Calculated properties

Q: What does r2SCAN give for stannite-type CdCu2SiTe4?
A: The (∂E_g/∂T)_V at T ≈ 300 K (fixed cell, r²SCAN phonons) is -0.126 meV/K.

Q: What does r2SCAN give for chalcopyrite-type P2SnZn?
A: The (∂E_g/∂T)_V at T ≈ 300 K (fixed cell, r²SCAN phonons) is -0.299 meV/K.

Task: estimate the r2SCAN result for tetragonal MgTe4Zn3 (I-42m).
Answer: (∂E_g/∂T)_V at T ≈ 300 K (fixed cell, r²SCAN phonons) -0.405 meV/K